First-principles data

Calculations on the (010) surface of S1 Se2 Te2 Zn5 (Cm) (4.1 Å film) with DFT-HSE06 yield an ionization potential (IP) of 6.26 eV. With DFT-PBEsol, we obtain for Se3 Sr2 Te3 (Cm) a directional harmonic mean hole mass ⟨1/mh*⟩⁻¹ of 0.254 m₀, a G_Hill of 24.37 GPa, a modulus of elasticity (Hill average) of 60.62 GPa, a max. Γ phonon freq. (computed cell) of 186.5 cm-1, a median of the optical transition energies of 2.419 eV and a ΔH_mix relative to SrTe3 (P-421m) and SrSe3 (P-421m) of -47.36 meV atom⁻¹. With DFT-r2SCAN, we obtain for the (11-20) surface of Al2 Ga1 Ge1 La2 (P-6m2) (4.3 Å film) an electronic density of states near the Fermi level (within about 0.2 eV) of 0.832 states/eV per atom. Calculations on Au substituting for Mg in MgCN2 (P63/mmc) (1 in 18) with optB86b-vdW (remark: doubtful: it includes the strain energy of another functional's geometry) yield an energy of substitution of 6.22 eV. With DFT-PBEsol, we obtain for the (010) surface of La1 Mo1 O4 (C2/c) (11.4 Å film) a work function of 3.42 eV. Calculations on K1 Rb1 S1 (Pnma) with DFT-HSE06 yield a theoretical band gap of 3.23 eV. Calculations on Ga_Cd in Cd1 Se2 Sn1 (P4/mmm) (1 in 8) with DFT-r2SCAN yield an energy of substitution of 0.38 eV. With AM05, we obtain for B_Si (site 1 of 2) in Mg1 O4 Si1 Zn1 (Cm) (1 in 4) a net spin magnetic moment per cell of 1 μ_B and a maximum local spin moment of 0.318 μ_B. Calculations on V_Mo⁰ (next to 6 N) in C2 Mo3 N2 Ti1 (P-6m2) (32-atom cell) with rMS-RPBEl yield an electronic density of states near the Fermi level (within about 0.4 eV) of 0.630 states/eV per atom. Calculations on Ga4 Ni3 Ru1 Y2 (P-4m2) with DFT-PBEsol yield an electronic density of states near the Fermi level (within about 0.4 eV) of 0.607 states/eV per atom. With r2SCAN+SOC, we obtain for Pt6 Rh2 Ru1 (C2/m) an electronic density of states near the Fermi level (within about 0.2 eV) of 1.472 states/eV per atom. With DFT-r2SCAN, we obtain for Mo4 Ta2 Ti5 W1 (I4/mmm) a formation enthalpy of -0.05 eV/atom. Calculations on Sn_Ge (next to 3 S) in Ge5 S1 Se3 Te1 (R3m) (1 in 20) with DFT-HSE06 yield an energy of substitution of -0.47 eV. With DFT (LDA), we obtain for Ge3 S4 Se4 Si1 (P1) (remark: doubtful) a directional harmonic mean hole mass ⟨1/mh*⟩⁻¹ of 1.783 m₀. Calculations on Vac_Pt⁰ (site 2 of 2) in Pt3 Te8 V1 (P-3m1) (36-atom cell) with TASK yield an electronic density of states near the Fermi level (within about 0.4 eV) of 0.534 states/eV per atom, a spin polarization near the Fermi level of 31.09 %, a net spin magnetic moment per cell of 5.137 μ_B and a maximum local spin moment of 2.379 μ_B. With MACE-MPA-0 (machine-learned potential), we obtain for Hf_Nb⁰ in Hf1 Nb1 Ta1 (P3m1) (27-atom cell, from the pure elements) a defect formation energy of 0.24 eV.